gaseous GeHF2, name: difluorogermyl radical; ωB97M-V//ωB97X-D3(BJ); contribution of germanium 4p atomic orbitals to the molecular orbital holding the excess electron in the relaxed anion: 42 %; contribution of germanium 4s atomic orbitals to the molecular orbital holding the excess electron in the relaxed anion: 23 %; contribution of hydrogen 1s atomic orbitals to the molecular orbital holding the excess electron in the relaxed anion: 18 %; contribution of fluorine 2p atomic orbitals to the molecular orbital holding the excess electron in the relaxed anion: 14 %; r_rms (added-electron orbital, anion at its optimized geometry): 1.8 angstrom
gas-phase dissociation SiH3(OiPr) → SiH2(OiPr) + H; B2GP-PLYP-D3(BJ)//ωB97X-D3(BJ) (remark: not checked against measurements); bond dissociation energy at 0 K: 3.82 eV
amorphous Si3N4 surface with 4.3 NH2 nm⁻² and 4.3 NH nm⁻², reaction NH2* + aniline → NHPh* + NH3, 1.16 nm² periodic slab model; optB88-vdW//r2SCAN+rVV10 (remark: not checked against measurements; its edge-sharing tetrahedra may be unusually reactive; one patch of a glass that a learned potential made; the slab has a lower form); ΔE, separated reactants → adsorbed products: -0.87 eV; energy of the separated products relative to the separated reactants: -0.33 eV; E_des of the gaseous product: 0.54 eV
Pd_5/graphene, lowest-energy structure found, unreacted with the surface; rev-vdW-DF2 (remark: the same calculation in r2SCAN+rVV10 missed its lab check); −E_form per atom of the adsorbed cluster, relative to isolated adatoms (positive = stable): 0.86 eV; energy required to detach a single atom from the cluster onto the bare surface as an isolated adatom: 1.35 eV; E/atom above the bulk metal: 1.85 eV; E_b = (E_slab + n E_atom − E_cluster/slab)/n: 2.18 eV; E_frag (3 + 2 atoms, fragments adsorbed): 2.38 eV
gaseous SbMe, name: methylantimony; ωB97M-V//ωB97X-D3(BJ) (remark: not checked against measurements); vertical ionization potential: 7.95 eV; adiabatic ionization energy: 7.88 eV; EA_v: 0.93 eV; EA_ad: 1.00 eV; vertical detachment energy (VDE) of the anion: 0.99 eV
amorphous SiO2 surface bearing 4.1 OH groups per nm², RuO4 adsorbed on a full inhibitor layer of trimethoxy(phenyl)silane (bound by SiPh(OMe)3 + H* → SiC8H11O2* + CH4O; 2.1 per nm²), 1.45 nm² surface unit cell, gas-phase pressure of 10 Pa; transition-state theory on optB88-vdW//r2SCAN+rVV10 (remark: not checked against measurements; one patch of a glass that a learned potential made; the slab has a lower form; with estimated vibrations); log10 of the equilibrium site occupancy (fraction of sites) by the intact molecule at 250 °C, neglecting reactions: -6.5
GaN, S substituting for N, charge +1, atom: N with 4 Ga at 1.91 to 1.96 Å, 3.3 Å from the defect; r2SCAN ΔSCF (remark: such values missed their lab check); N 1s core-electron binding energy shift (ΔCEBE) relative to the pristine lattice: 0.46 eV; initial-state N 1s binding-energy shift with respect to the pristine crystal: 0.47 eV; final-state contribution to the N 1s core-level shift relative to the perfect crystal: -0.01 eV
reaction cyclo[CH2CHCHCHCHCH]* → C6H6* + H* on Al-terminated RuAl(100); r2SCAN+rVV10//rev-vdW-DF2 (remark: not checked against measurements); reaction energy relative to isolated adsorbed species, without coadsorbate interactions: -0.02 eV
Ir [Fm-3m], impurity-diffusion jump of one antimony atom into a neighboring iridium vacancy, jump vector (0, 0.5, 0.5) in fractional coordinates, jump length 2.72 Å; RPBE (remark: not checked against measurements); activation barrier for the jump: 0.68 eV
amorphous In-Ga oxide (In:Ga = 1:1), O atom (neighbours Ga at 1.86 Å (which has 4 O), In at 2.15 Å (5 O), In at 2.18 Å (4 O); 3.04 Å from the defect) at an O vacancy (charge +1; the missing O was bonded to 2 In and 1 Ga; nearest metals Ga at 1.7 Å, In at 1.9 Å, In at 2.7 Å, Ga at 3.1 Å and Ga at 3.2 Å); LAK on r2SCAN geometries (remark: a learned potential made the glass; this form is never the stable one in HSE06); s contribution to the local spin moment in the PAW sphere: 0.008 electrons; atomic p spin population (PAW sphere): 0.086 electrons
the reaction CH3C* → CH3* + C* on Si-terminated Mo3Si(110); rev-vdW-DF2 (remark: this method missed its lab check); activation energy (E_a) relative to the adsorbed reactant state: 1.77 eV
4H-CSi, complex of F substituting for C and B substituting for C, 4H polytype, 0 charge state, C site with 4 Si neighbors at 1.89 Å; DFT-r2SCAN; net Bader charge of one silicon atom located 3.3 Å from the centre of the defect: 1.96 e; q_Bader(C) averaged over 2 atoms 3.4 Å from the defect center: -2.71 e; net Bader charge of one silicon atom located 3.5 Å from the centre of the defect: 2.50 e; net Bader charge of one carbon atom located 3.8 Å from the centre of the defect: -2.74 e; net Bader charge of one carbon atom located 3.9 Å from the centre of the defect: -2.75 e; net Bader charge of one silicon atom located 4.2 Å from the centre of the defect: 2.74 e
bond cleavage in Mo(NH2)Br2* yielding Mo(NH)Br2* and H* on the Mo/N-terminated (001) facet of β-phase Mo2N; RPBE//rev-vdW-DF2 (remark: this method puts whole depositions too far uphill); reaction energy relative to isolated adsorbed species, without coadsorbate interactions: -0.01 eV
molybdenum (110) surface, bare before adsorption, with 4.8 × 10¹⁴ S atoms/cm² adsorbed, in-plane supercell area: 0.84 nm2; r2SCAN+rVV10 (remark: from a provisional projection); S-Mo ICOHP (avg.), added S attached to 3 Mo: -3.21 eV; mean ICOBI per S–Mo bond, added S with 3 Mo neighbors: 0.55
gaseous BCl2(Me-amd), name: dichloro(N,N'-dimethylacetamidinato)borane; B2GP-PLYP-D3(BJ)//ωB97X-D3(BJ) (remark: not checked against measurements); vertical ionization potential: 8.77 eV; adiabatic ionization energy: 8.38 eV; EA_ad: 0.04 eV; vertical detachment energy (VDE) of the anion: 1.45 eV
an interstitial O2 molecule in amorphous InGaZnO4 of low density (4.75 g/cm³), at a site beside a void where it rests at charge 0 as a triplet O2 molecule, with O bonded to no metal, and O bonded to no metal; DD-PBE0 (remark: a learned potential made the glass; not checked against measurements, and a related check on crystals missed; one site in one model; includes a lasting rearrangement of the glass); (0/2-) thermodynamic transition level below the conduction band edge: 0.72 eV; (1-/2-) thermodynamic transition level below the conduction band edge: 0.46 eV